{"formula": "ScPt5B", "sg": "P4/mmm", "xc": "r²SCAN", "average Bader charge of Sc [e]": 1.71, "average Bader charge of Pt [e]": -0.40, "average Bader charge of B [e]": 0.30}
{"formula": "Nb2BeGe", "sg": "P2_1/m", "xc": "r²SCAN", "average Bader charge of Nb [e]": 0.72, "average Bader charge of Be [e]": 0.47, "average Bader charge of Ge [e]": -1.91}
{"formula": "Rb3ScAs2", "sg": "Ibam", "xc": "r2SCAN+rVV10", "average Bader charge of Rb [e]": 0.72, "average Bader charge of Sc [e]": 1.61, "average Bader charge of As [e]": -1.89}
{"formula": "C15H18O2S", "sg": "P2_1", "xc": "r2SCAN+rVV10", "average Bader charge of C [e]": 0.05, "average Bader charge of H [e]": 0.08, "average Bader charge of O [e]": -1.15, "average Bader charge of S [e]": 0.11}